DFT results

According to GGA-PBEsol, the band of the In-O stretch of O bonded to In and Mo (mixed with the skeletal bend at Mo bonded to As, Cl and two O; skeletal bend at In bonded to three As and O; one mode per cell) at the reacting site after the step MoO2Cl2 → MoO2Cl* + Cl* on bare InAs(110) (1.6 nm² cell) (remark: the product may have lower forms) has a mean length of the bonds involved in the stretch of 2.441 angstrom. According to rev-vdW-DF2, the band of the C-C stretch of CH3 bonded to C (mixed with the N-C stretch of CH2 bonded to C and N; the lower in wavenumber of 2 such; 2 modes per cell) at the reacting site after the step O-H* + O-Hf(NEtMe)3* → (O)2Hf(NEtMe)2* + HNEtMe (earlier: Hf(NEtMe)4 binds at O-H and loses NEtMe as HNEtMe) on a-SiO2 (4.1 OH/nm²) (1.5 nm² per periodic cell) (remark: one small patch, and a learned potential made the glass; the product may have lower forms) has a mean length of the bonds involved in the stretch of 1.530 angstrom. According to GGA-PBEsol, the band of the antisymmetric Ge-H stretch of GeH3 bonded to Si (mixed with the antisymmetric Ge-H stretch of GeH3 bonded to Ge; 2 modes per cell) at the reacting site after the step Ge2H6(g) → GeH3* + GeH3* (at the two atoms of one dimer (bare Si and bare Ge)) on otherwise H-covered Si(001)-2×1 (2.4 nm² cell) (remark: the product may have lower forms) has a mean length of the bonds involved in the stretch of 1.537 angstrom. According to rev-vdW-DF2, the band of the antisymmetric C-H stretch of CH3 bonded to Si (6 modes per cell) at the reacting site after the step O-H* + SiMe3(NMe2) → O-SiMe3* + HNMe2 on α-Al2O3(1-102) (hydroxylated, terminal OH: 4.1 nm⁻², bridging OH: 4.1 nm⁻²) (1.2 nm² per periodic cell) (remark: the product may have lower forms) has a mean length of the bonds involved in the stretch of 1.104 angstrom. At the rev-vdW-DF2 level, the band of the Al-C stretch of CH3 bonded to Al and Ru (mixed with the symmetric Ru-O stretch of O bonded to Al and three Ru; Al-C stretch of CH3 bonded to Al; the lower in wavenumber of 2 such; one mode per cell) at the reacting site after the step AlMe3 → AlMe2* + Me* on Ru(0001) covered by a quarter monolayer of hcp-hollow O in a (2×2) structure (1.0 nm² per periodic cell) (remark: the product may have lower forms) shows a mean length of the bonds involved in the stretch of 2.004 angstrom. At the r2SCAN+rVV10 level, the band of the antisymmetric Mo-C stretch of C bonded to Mo and O (3 modes per cell) at the reacting site after the step Mo(CO)6 → Mo(CO)5* + CO on (0001)-oriented β-Si3N4 with 6.0 NH2 and 6.0 NH surface species per nm² (1.5 nm² per periodic cell) (remark: the product may have lower forms) shows a mean length of the bonds involved in the stretch of 2.041 angstrom and a longitudinal Cartesian force constant between the bonded atoms of 4.3 eV/Å². At the rev-vdW-DF2 level, the band of the antisymmetric Ga-N stretch of N bonded to three Ga and Hf (the 3rd highest in wavenumber of 3 such; one mode per cell) at the reacting site after the step HfCl4 → HfCl3* + Cl* on bare (10-10) facet of GaN (1.0 nm² per periodic cell) (remark: the product may have lower forms) shows a mean length of the bonds involved in the stretch of 2.003 angstrom. At the r2SCAN+rVV10 level, the band of the antisymmetric N-C stretch of CH3 bonded to N (3 modes per cell) at the reacting site after the step O-H* + Hf(NMe2)4 → O-Hf(NMe2)3* + HNMe2 on AlN(10-10) passivated with one OH group on every outermost Al and one H atom on every outermost N (0.9 nm² per periodic cell) (remark: the product may have lower forms) shows a mean length of the bonds involved in the stretch of 1.447 angstrom.